Computed values

Zr3Zn2Ga in Cmmm / r2SCAN / elastic constant C<sub>11</sub>: 173 GPa / elastic constant C<sub>12</sub>: 58.8 GPa / elastic constant C<sub>13</sub>: 101 GPa / elastic constant C<sub>22</sub>: 162 GPa / elastic constant C<sub>23</sub>: 108 GPa / elastic constant C<sub>33</sub>: 134 GPa
C8H20Br2N2 in P21/c / r2SCAN+rVV10 / elastic constant C<sub>44</sub>: 8.8 GPa / elastic constant C<sub>55</sub>: 11.6 GPa / elastic constant C<sub>66</sub>: 7.7 GPa / elastic constant C<sub>15</sub>: 3.3 GPa / elastic constant C<sub>25</sub>: 0.5 GPa / elastic constant C<sub>35</sub>: 1.4 GPa
SnFe<sub>4</sub>Zr in F-43m / r2SCAN / elastic constant C<sub>11</sub>: 164 GPa / elastic constant C<sub>12</sub>: 97.7 GPa / elastic constant C<sub>44</sub>: 79.7 GPa
MoGdO<sub>4</sub>Cl in C2/m / r2SCAN / elastic constant C<sub>44</sub>: 13.3 GPa / elastic constant C<sub>55</sub>: 32.8 GPa / elastic constant C<sub>66</sub>: 5.2 GPa / elastic constant C<sub>15</sub>: 9.3 GPa / elastic constant C<sub>25</sub>: -4.0 GPa / elastic constant C<sub>35</sub>: -4.0 GPa
MnV2TeO7 in P-1 / r2SCAN+U / elastic constant C<sub>11</sub>: 178 GPa / elastic constant C<sub>12</sub>: 56.9 GPa / elastic constant C<sub>13</sub>: 38.2 GPa / elastic constant C<sub>22</sub>: 141 GPa / elastic constant C<sub>23</sub>: 33.5 GPa / elastic constant C<sub>33</sub>: 80.0 GPa
CsLi<sub>2</sub>O<sub>3</sub>H<sub>3</sub> in P2<sub>1</sub>/m / r2SCAN / elastic constant C<sub>46</sub>: 2.5 GPa
InMg<sub>2</sub>Si in P2<sub>1</sub>/m / r2SCAN / elastic constant C<sub>11</sub>: 83.2 GPa / elastic constant C<sub>12</sub>: 35.3 GPa / elastic constant C<sub>13</sub>: 44.8 GPa / elastic constant C<sub>22</sub>: 119 GPa / elastic constant C<sub>23</sub>: 28.8 GPa / elastic constant C<sub>33</sub>: 63.0 GPa
CoW<sub>2</sub>P<sub>3</sub> in C2/m / r2SCAN / elastic constant C<sub>44</sub>: 120 GPa / elastic constant C<sub>55</sub>: 84.5 GPa / elastic constant C<sub>66</sub>: 155 GPa / elastic constant C<sub>15</sub>: 51.4 GPa / elastic constant C<sub>25</sub>: 5.4 GPa / elastic constant C<sub>35</sub>: -7.7 GPa